DFT results

Task: estimate the PBE result for Cu_{i} (q = 0) in H6AlO4Cl (C2/c) (calculated in a cell of 48 atoms).
Answer: theoretical largest E_g near the Fermi energy 1.658 eV and theoretical energy of the lowest unoccupied state relative to the highest occupied state 0.240 eV

Q: What does MACE-MPA-0 (machine-learned potential) give for BaSrHf2O6 (Fm-3m)?
A: The cell volume per atom is 14.5 Å^3/atom.

Task: estimate the r2SCAN result for the (10-11) face of CaMg2Sb2 (P-3m1) (t_film = 10.6 Å).
Answer: CBM depth below vacuum 3.86 eV

Task: estimate the r2SCAN result for the (10-11) face of BaCd2P2 (P-3m1) (t_film = 10.3 Å).
Answer: mean nearest-neighbor separation 2.742 Å, separation of the film's two opposite outermost atomic planes 7.787 Å and minimum interatomic distance 2.575 Å

Task: estimate the PBE result for the (110) face of TiRuNiAl (P4mm) (t_film = 4.3 Å).
Answer: average DOS within approximately ±0.2 eV of the Fermi level 0.762 states/eV per atom

Task: estimate the r2SCAN result for Ba2SrHf2TiO9 (Cmmm).
Answer: conduction-band effective mass 1.08 m0

Q: What does PBEsol give for K4Br3Cl (Im-3m)?
A: The ε(0) is 10.2.

Task: estimate the PBE result for v_{In} (q = 0) in InAlSb2 (P-4m2) (32-atom cell, μ_i = μ_i(pure element)).
Answer: energy of formation 2.39 eV

Q: What does BLYP give for v_{O} (q = 0) (site 1 of 2) in Li2TaNbO6 (R3) (calculated in a cell of 40 atoms)?
A: The theoretical largest E_g near the Fermi energy is 3.012 eV and the theoretical energy of the lowest unoccupied state relative to the highest occupied state is 0.334 eV.

Task: estimate the PBE result for CuNi3Sn2 (Immm).
Answer: length of lattice vector a 3.609 Å, unit cell dimension b 3.879 Å, c 12.77 Å, density ρ 8.867 g/cm^3, mean nearest-neighbor separation 2.537 Å and minimum interatomic distance 2.469 Å

Task: estimate the LDA result for a neutral H interstitial in Ba4ICl7 (Pm) (24-atom cell).
Answer: net magnetic moment of the simulation cell (spin only) 1 μB

Task: estimate the PBEsol result for EuGeN2 (P3m1).
Answer: cell volume per atom 15.4 Å^3/atom

Q: What does rev-vdW-DF2 give for the (100) surface of TiGaSb (Fdd2) (4.0 Å film)?
A: The work function Φ is 4.54 eV.

Task: estimate the LDA result for a sheet of HfSSe (P3m1) (3 layers) (remark: doubtful).
Answer: ionization potential 6.10 eV

Q: What does PBE give for ZrTi2N3 (Immm)?
A: The formation energy is -1.69 eV atom⁻¹.

Q: What does r2SCAN give for a sheet of Ga6TeSe5 (remark: doubtful)?
A: The CBM depth below vacuum is 3.57 eV.

Task: estimate the PBE+D3(BJ) result for I_{Se} (site 2 of 2) in Pd2Te2SeS (P3m1) (1/6 substitution).
Answer: average DOS within approximately ±0.4 eV of the Fermi level 0.483 states/eV per atom

Q: What does PBEsol give for TiNb7N8 (Pmm2)?
A: The average DOS within approximately ±0.4 eV of the Fermi level is 0.275 states/eV per atom.

Q: What does r2SCAN+rVV10 give for a 2D slab of PbO-type FeTe (number of layers: 3)?
A: The average DOS within approximately ±0.2 eV of the Fermi level is 0.538 states/eV per atom, the spin polarization around the Fermi energy is 30.37 % and the largest local spin magnetic moment μ_spin is 2.600 μB.

Q: What does r2SCAN give for a neutral Ti-on-Si antisite (site 2 of 6) in HfZrTi2Si8 (Cm) (24-atom cell)?
A: The average DOS within approximately ±0.4 eV of the Fermi level is 0.282 states/eV per atom.

Task: estimate the PBE result for a neutral Li interstitial in CaF2 (Fm-3m) (24-atom cell).
Answer: largest atomic shift in the host crystal 0.143 Å

Task: estimate the r2SCAN result for Sn4TeS3 (Pm-3m).
Answer: density ρ 5.446 g/cm^3, mean nearest-neighbor separation 2.986 Å, length of lattice vector a 5.972 Å, average distance from Te to its 6 nearest neighbors 2.986 Å and average distance from S to its 6 nearest neighbors 2.986 Å

Q: What does LDA give for the (100) face of Cd3F2Br4 (I4/mmm) (t_film = 15.8 Å)?
A: The CBM depth below vacuum is 5.25 eV.

Q: What does r2SCAN give for Ti_{Sb} (site 2 of 3) in BiSb3Te6 (Cm) (1/9 substitution) (remark: doubtful: it includes the strain energy of another functional's geometry)?
A: The energy of substitution is -1.50 eV.

Q: What does PET-MAD-S 1.6+D3(BJ) (machine-learned potential) give for cubic perovskite MgRbF3?
A: The Voigt–Reuss–Hill shear modulus is 52.45 GPa, the VRH Young's modulus is 128.2 GPa, the elastic stiffness c11 is 141.0 GPa, the elastic stiffness c12 is 44.97 GPa, the elastic stiffness c44 is 55.64 GPa and the ν (Hill average) is 0.222.

Task: estimate the r2SCAN+D3(BJ) result for a 2D slab of AlSe (C2/m) (number of layers: 2).
Answer: CBM depth below vacuum 3.42 eV

Task: estimate the r2SCAN result for TaPO (P2_1/c) (remark: doubtful: it includes the strain energy of another functional's geometry).
Answer: formation energy -1.53 eV atom⁻¹

Q: What does r2SCAN give for a (100)-oriented film of YMnAl (~10 Å thick, indexed on the ordered crystal's axes) (remark: doubtful)?
A: The work function Φ is 3.65 eV.

Q: What does mBJ give for Si_{Ga} (site 2 of 2) in CdGa2Se4 (C2) (doped with 10% silicon and biaxially strained by +1.5% in the (110) plane)?
A: The theoretical largest E_g near the Fermi energy is 2.195 eV and the theoretical energy of the lowest unoccupied state relative to the highest occupied state is 0.000 eV.
In experiments on undoped CdGa2Se4 (defect chalcopyrite, I-4), the band gap is 2.43 eV (298 K).

Q: What does PBEsol give for the (110) face of FeCo2Ni (P4/mmm) (t_film = 5.2 Å)?
A: The work function Φ is 4.82 eV.

Task: estimate the HSE06@PBE result for the (111) face of fluorite CdF2 (t_film = 9.5 Å).
Answer: CBM depth below vacuum 4.90 eV
Experiment gives CdF2 (fluorite, Fm-3m) an electron affinity of 4 eV (single crystal, photoemission yield).

Q: What does PBEsol give for Na2CdS2 (Ibam)?
A: The m_h* (harmonic average over directions) is 0.624 m0 and the highest zone-center phonon frequency of the computed cell is 289.2 cm-1.